{"compound": "reaction TaCl2Br2(g) + e⁻ → TaCl2Br⁻(g) + Br(g)", "method": "ωB97M-V//ωB97X-D3(BJ)", "remark": "not checked against measurements", "thermochemical threshold at 0 K [eV]": 2.17}
{"compound": "the gas-phase dissociative electron attachment e⁻ + IrOF3 → IrF3 + O⁻", "method": "CCSD(T)//ωB97X-D3(BJ)", "remark": "not checked against measurements; some of this molecule's thresholds have a large triples correction", "thermochemical threshold at 0 K [eV]": 2.73}
{"compound": "gas-phase ion-pair formation e⁻ + AlH2(NMe2) → AlH2⁺ + NMe2⁻ + e⁻", "method": "CCSD(T)//ωB97X-D3(BJ)", "remark": "not checked against measurements", "thermochemical threshold at 0 K [eV]": 10.72}
{"compound": "the gas-phase dissociative electron attachment e⁻ + ZnMeCl → ZnMe⁻ + Cl", "method": "B2GP-PLYP-D3(BJ)//ωB97X-D3(BJ)", "remark": "not checked against measurements", "thermochemical threshold at 0 K [eV]": 3.85}
{"compound": "the gas-phase dissociative ionization e⁻ + BH(NEtMe) → BH⁺ + NEtMe + 2 e⁻", "method": "B2GP-PLYP-D3(BJ)//ωB97X-D3(BJ)", "remark": "not checked against measurements", "thermochemical threshold at 0 K [eV]": 14.22}
{"compound": "dissociative electron attachment to gas-phase CFBrI yielding F⁻ and CBrI", "method": "ωB97M-V//ωB97X-D3(BJ)", "remark": "not checked against measurements", "thermochemical threshold at 0 K [eV]": 0.99}
{"compound": "the gas-phase dissociative electron attachment e⁻ + SnMe2(SiH3) → SnMe(SiH3) + CH3⁻", "method": "r²SCAN-D4//ωB97X-D3(BJ)", "remark": "not checked against measurements", "thermochemical threshold at 0 K [eV]": 1.89}
{"compound": "the gas-phase dissociative electron attachment e⁻ + tBuOH → tBu + OH⁻", "system": "parent molecule: tert-butanol", "method": "r²SCAN-D4//ωB97X-D3(BJ)", "remark": "not checked against measurements", "thermochemical threshold at 0 K [eV]": 2.10}